r²SCAN+rVV10 predicts that SrLu2O2F4 [Pm] has a density ρ of 8.34 g cm⁻³, a formation energy with respect to competing phases of 170 meV per atom and a cohesive energy of 6.32 eV per atom.
DFT-r2SCAN gives Co5InGa4 [R-3m] a density ρ of 9.23 g cm⁻³, a formation energy with respect to competing phases of 86 meV per atom, a cohesive energy of 3.81 eV per atom and an electronic DOS g(E_F) of 0.34 per eV per atom.
DFT-r2SCAN gives Ba5GeO3 [C2/c] (no spin) a density ρ of 5.11 g cm⁻³ and a cohesive energy of 4.48 eV per atom.
r²SCAN+rVV10 predicts that LiYbBi [P6_3mc] has a density ρ of 8.76 g cm⁻³, a formation energy with respect to competing phases of 9 meV per atom, a cohesive energy of 3.02 eV per atom and an electronic DOS g(E_F) of 0.22 per eV per atom.
DFT-r2SCAN predicts that Rb2MgPb [Cmcm] has a density ρ of 3.77 g cm⁻³ and a cohesive energy of 1.73 eV per atom.
DFT-r2SCAN gives Ra2YTaO6 [Fm-3m] a density ρ of 8.73 g cm⁻³ and a cohesive energy of 6.62 eV per atom.
r²SCAN+rVV10 gives KZnAlAs2 [P3m1] a density ρ of 3.99 g cm⁻³, a formation energy with respect to competing phases of -17 meV per atom and a cohesive energy of 3.11 eV per atom.
r²SCAN+U+rVV10 predicts that FeInO3 [R3m] has a density ρ of 6.19 g cm⁻³ and a formation energy with respect to competing phases of 27 meV per atom.
DFT-r2SCAN gives TcO(SO4) [C2/c] a density ρ of 4.12 g cm⁻³ and a cohesive energy of 4.70 eV per atom.
r²SCAN+rVV10 gives H30Si14C6O25 [P-6] a density ρ of 1.54 g cm⁻³, a formation energy with respect to competing phases of 34 meV per atom and a cohesive energy of 5.00 eV per atom.
DFT-r2SCAN gives CaYAlO4 (calcium yttrium aluminate) [I4mm] a density ρ of 4.67 g cm⁻³, a formation energy with respect to competing phases of 16 meV per atom and a cohesive energy of 6.53 eV per atom.
DFT-r2SCAN gives Li2BeH4 (lithium tetrahydridoberyllate) [Fd-3m] a density ρ of 0.87 g cm⁻³, a formation energy with respect to competing phases of 81 meV per atom and a cohesive energy of 2.60 eV per atom.
DFT-r2SCAN predicts that Y3FeO6 [Cmc2_1] has a density ρ of 5.23 g cm⁻³, a formation energy with respect to competing phases of 8 meV per atom and a cohesive energy of 6.74 eV per atom.
DFT-r2SCAN gives LaCo2SbN [Cmcm] a density ρ of 8.01 g cm⁻³, a formation energy with respect to competing phases of 74 meV per atom, a cohesive energy of 4.73 eV per atom and an electronic DOS g(E_F) of 0.52 per eV per atom.
DFT-r2SCAN predicts that ScOsGaAl [P4/nmm] has a density ρ of 9.02 g cm⁻³, a cohesive energy of 5.14 eV per atom and an electronic DOS g(E_F) of 0.30 per eV per atom.
DFT-PBE gives Na2SiO3 (disodium metasilicate) [Cmc2_1] a density ρ of 2.54 g cm⁻³, a formation energy with respect to competing phases of -53 meV per atom and a cohesive energy of 5.02 eV per atom. In experiments on it, the density is 2.614 g/cm³.